At the r²SCAN level, Si$_{\mathrm{Zr}}$–Cl$_{\mathrm{O}}$ in monoclinic ZrO$_2$ in P2$_1$/c, monoclinic shows a transition level above valence band (+1/-1) of 4.10 eV.
According to PBE0, Hf$_{\mathrm{Si}}$–Hf$_{\mathrm{Si}}$ in beta-Si$_3$N$_4$ (remark: some electrons of Hf_Si–Hf_Si(-3) may be the host's own) has a transition level above valence band (-2/-3) of 6.01 eV.
According to HSE, N$_{\mathrm{Se}}$ in Mg$_5$Se$_4$S in Immm, orthorhombic (on the 4j site with fractional coordinates 0.5, 0, 0.3) (remark: further charges may be stable) has a transition level above valence band (0/-1) of 0.03 eV and a transition level below conduction band (0/-1) of 2.67 eV.
According to HSE, H$_{\mathrm{i}}$–V$_{\mathrm{Sc}}$ in cubic Sc$_2$O$_3$ in Ia$\bar{3}$, cubic (remark: the host may rearrange around v_Sc–H_i(+2); the host may rearrange around v_Sc–H_i(+1)) has a transition level above valence band (+2/+1) of 0.64 eV and a transition level below conduction band (+2/+1) of 5.06 eV.